First-principles data

At the DFT (r2SCAN) level, Sr8Ni4O15 (space group No. 12) shows an εp of occupied O states of -2.00 eV.